Calculated properties

Formula  Space group  System  Theory  Remark  Result
amorphous phase of In-Ga-Zn-O with 1:1:4 cation stoichiometry  -  O atom (bonded to 3 Zn; to 4 Zn without the defect; 3.34 Å from the defect) at an O vacancy with one H 3.4 Å away (charge -1; as H on metal; the missing O was bonded to 1 Ga and 2 Zn; the metals nearest to the vacant site are Zn at 1.6 Å, Zn at 1.7 Å, Zn at 2.1 Å, Zn at 2.2 Å and Zn at 3.3 Å)  HSE06 on r2SCAN geometries  such values missed their lab check; a learned potential made the glass; it may ionize in a larger cell; metals trap two of the electrons, and in HSE06 such forms are almost never as stable as charge +1; includes a lasting rearrangement of the glass  quadrupole coupling C_Q of ¹⁷O 4.52 MHz
CH3CHOH adsorbed on (0001)-oriented ruthenium after prior adsorption of 1.9 C₅H₅ groups per nm²  -  1.59 nm² cell  r2SCAN+rVV10//rev-vdW-DF2  the same calculation in rev-vdW-DF2 missed its lab check on clean surfaces; the clean surface's cell may differ in width  change in adsorption energy from the clean surface (positive if weaker) 0.27 eV
w-aluminium nitride  -  nitrogen monovacancy adjacent to scandium incorporated on the aluminum sublattice, charge +3, atom: Al with 4 N at 1.82 to 2.14 Å and 3 Al at 2.61 to 2.62 Å, 2.7 Å from the defect  PBEsol ΔSCF on r2SCAN geometries  such values missed their lab check, which had only other elements  core-level Al 2p binding-energy shift (relative to the perfect crystal) 1.68 eV
amorphous Ga-Zn oxide (Ga:Zn = 2:1)  -  O atom (bonded to 3 Ga; 2.48 Å from the defect) at an O vacancy (charge 0; the missing O was bonded to 3 Ga; nearest metals Ga at 1.4 Å, Ga at 2.2 Å, Ga at 2.8 Å, Zn at 3.3 Å and Ga at 3.3 Å)  r2SCAN  such values missed their lab check; a learned potential made the glass  quadrupole coupling C_Q of ¹⁷O 6.32 MHz; field-gradient asymmetry η 0.25
near-interface Ga dangling bond with three As back-bonds at Al2O3/In0.5Ga0.5As(110)  -  1.2 Å into the In0.5Ga0.5As from interface 1, the upper (110) face of In0.5Ga0.5As against Al2O3, total charge 0, reaction: Ga-H + H′2 → Ga-H′ + HH′  r2SCAN + harmonic transition-state theory  one path at one site in one model; only H's modes are counted, with one too many at the saddle; no tunnelling; not checked against measurements  kinetic isotope effect on the forward rate, hydrogen over deuterium (at 125 °C) 1.1; kinetic isotope effect on the forward rate, hydrogen over deuterium (at 400 °C) 1.2; kinetic isotope effect on the reverse rate, hydrogen over deuterium (at 125 °C) 1.0; kinetic isotope effect on the reverse rate, hydrogen over deuterium (at 400 °C) 1.2
zinc-blende SiGe  -  cadmium incorporated on the silicon sublattice, an ordered alloy, charge 0, spin 1, about C3v symmetry  r2SCAN on HSE06 geometries  the ground state is unsure; probably depends on the cell's size  net spin on all the Cd atoms 0.17 electrons; net spin on all the Ge atoms 1.22 electrons; net spin on all the Si atoms 0.61 electrons
Zn3MgSe4  P-43m  silver incorporated on the zinc sublattice, an ordered alloy, in the growth that favours it most, with chemical potentials relative to the elements of -0.18 eV for Ag and -1.66 eV for Zn  r2SCAN with HSE06 band edges  not checked against measurements  formation energy with Fermi level at valence band top (charge -1) 1.64 eV; formation energy with Fermi level in mid gap 0.32 eV
ZB gallium(III) arsenide  -  lithium at an interstitial site adjacent to copper incorporated on the gallium sublattice, in its lowest form at each charge  HSE06  -  transition level above valence band (0/-1) 0.14 eV; pressure coefficient of the transition level's height above the valence band (0/-1) 0 meV/GPa; pressure coefficient of the transition level's depth below the conduction band (0/-1) 117 meV/GPa